First-principles data

compound  space group  theory  plasma frequency [eV]  rms Fermi velocity [×10⁵ m/s]  resistivity times mean free path [×10⁻¹⁶ Ω m²]  lowest plasma frequency [eV]  highest plasma frequency [eV]  resistivity times mean free path along best axis [×10⁻¹⁶ Ω m²]
Y5Ru4Ga  P4/mmm, #123  r²SCAN  5.60  6.55  10.6  4.66  6.02  9.25